Calculated properties

* LaYCu2Si2 in P-3m1, trigonal, (11-20)-oriented surface, 8.3 Å slab: HSE06 (remark: doubtful: the cells may differ in a second way, such as a distortion that only some of them made, so their differences needn't come from the stated change) electronic DOS in a window of about ±0.2 eV centered on the Fermi energy 0.221 states/eV per atom
* Pd3Te2 in Ibam, orthorhombic, (010)-oriented surface, 5.5 Å slab: HSE12 electronic DOS in a window of about ±0.2 eV centered on the Fermi energy 0.477 states/eV per atom
* CaSc4Pd5, (110)-oriented film, approximately 9 Å thick, indexed in the ordered unit cell, with La on the outermost Ca sites: HSE06 electronic DOS in a window of about ±0.2 eV centered on the Fermi energy 0.463 states/eV per atom
* LaIrPdGa2 in P4/nmm, tetragonal, (100)-oriented surface, 4.3 Å slab: r2SCAN+SOC (remark: doubtful) electronic DOS in a window of about ±0.2 eV centered on the Fermi energy 0.464 states/eV per atom
* CaAuGa in C2/m, monoclinic: HSEsol electronic DOS in a window of about ±0.2 eV centered on the Fermi energy 0.364 states/eV per atom
* TiCoP in Pnma, (001) surface, 6.8 Å film: r2SCAN+rVV10 electronic DOS in a window of about ±0.2 eV centered on the Fermi energy 0.839 states/eV per atom
* Ti3RuPd4 in P4/mmm, tetragonal: PBEsol electronic DOS in a window of about ±0.2 eV centered on the Fermi energy 0.560 states/eV per atom
* PdAu2Sn2 in C2/c, monoclinic, (001)-oriented surface, 6.6 Å slab: HISS (remark: doubtful) electronic DOS in a window of about ±0.2 eV centered on the Fermi energy 0.288 states/eV per atom
* Mo3MnGa2C2 in P3m1, trigonal, (11-20)-oriented surface, 7.5 Å slab: SOGGA electronic DOS in a window of about ±0.2 eV centered on the Fermi energy 0.834 states/eV per atom, spin polarization P close to the Fermi level 3.91 %, largest atomic spin magnetic moment 2.218 Bohr magnetons
* Rh5Ge2Si in Pbam, orthorhombic, (100)-oriented surface, 10.7 Å slab: r²SCAN electronic DOS in a window of about ±0.2 eV centered on the Fermi energy 0.646 states/eV per atom
* MoRh2 in Pnma, orthorhombic, (001)-oriented surface, 8.2 Å slab: r²SCAN electronic DOS in a window of about ±0.2 eV centered on the Fermi energy 0.755 states/eV per atom
* Sr2Pd3 in Cmce, orthorhombic: r2SCAN+D3(BJ)-ATM electronic DOS in a window of about ±0.2 eV centered on the Fermi energy 0.231 states/eV per atom
* BaZnGa in P6_3/mmc, hexagonal, (11-20)-oriented surface, 8.7 Å slab: PBEsol electronic DOS in a window of about ±0.2 eV centered on the Fermi energy 1.131 states/eV per atom
* Sc2Co3Al in P63/mmc, (10-10) surface, 4.3 Å film: HSE06 electronic DOS in a window of about ±0.2 eV centered on the Fermi energy 0.396 states/eV per atom, spin polarization P close to the Fermi level 9.43 %, largest atomic spin magnetic moment 1.906 Bohr magnetons
* MnIr2Co in I-4m2, tetragonal, (100)-oriented surface, 7.3 Å slab: mBEEF electronic DOS in a window of about ±0.2 eV centered on the Fermi energy 0.862 states/eV per atom, spin polarization P close to the Fermi level 1.67 %, largest atomic spin magnetic moment 3.990 Bohr magnetons
* Sr2PdAg in P2_1/m, monoclinic, (010)-oriented surface, 6.9 Å slab: r²SCAN electronic DOS in a window of about ±0.2 eV centered on the Fermi energy 0.635 states/eV per atom
* Cr2SbTe6 in P-31m, trigonal, (11-20)-oriented surface, 7.0 Å slab: PBEsol (remark: not the ground state) electronic DOS in a window of about ±0.2 eV centered on the Fermi energy 0.656 states/eV per atom, spin polarization P close to the Fermi level 25.80 %, largest atomic spin magnetic moment 2.270 Bohr magnetons
* TiTaMn, (110)-oriented film, ~11 Å thick, outermost Mn replaced by Hf: HSE06 electronic DOS in a window of about ±0.2 eV centered on the Fermi energy 0.681 states/eV per atom
* Ta3In in P4/mmm: BLYP electronic DOS in a window of about ±0.2 eV centered on the Fermi energy 0.585 states/eV per atom, avg. Fermi velocity v_F 3.449 10⁵ m/s
* BaLaAl2Ge2 in P-3m1, trigonal, (11-20)-oriented surface, 8.6 Å slab: HSE06 electronic DOS in a window of about ±0.2 eV centered on the Fermi energy 0.351 states/eV per atom
* ScZrRuFe in F-43m, cubic: r²SCAN electronic DOS in a window of about ±0.2 eV centered on the Fermi energy 0.492 states/eV per atom, avg. Fermi velocity v_F 5.622 10⁵ m/s
* HfZrO in P3m1, (11-20) surface, 6.5 Å film: r²SCAN electronic DOS in a window of about ±0.2 eV centered on the Fermi energy 0.694 states/eV per atom
* YbCu2Si2 in I4/mmm, tetragonal, (100)-oriented surface, 3.9 Å slab: HISS (remark: doubtful) electronic DOS in a window of about ±0.2 eV centered on the Fermi energy 0.476 states/eV per atom
* Zr5GaSn2 in I4/mcm, tetragonal, (101)-oriented surface, 12.2 Å slab: PBEsol electronic DOS in a window of about ±0.2 eV centered on the Fermi energy 1.006 states/eV per atom